CoPt2NiGe4 (Pm, monoclinic)
functional: r2SCAN
D(E) averaged from about 0.2 eV below to about 0.2 eV above EF: 0.355 states/eV per atom

HfGeO4 (Cmmm)
functional: GW (G0W0 from PBEsol)
calculated band gap Eg: 3.43 eV

cubic GeS (Fm-3m, cubic)
functional: rev-vdW-DF2
E − E(Pnma): 42.80 meV/atom

ordered Cs0.5Na0.5Cl (R-3m, rhombohedral), +1.5% biaxial strain in the (0001) plane
functional: PBEsol+SOC
calculated min. direct gap: 4.384 eV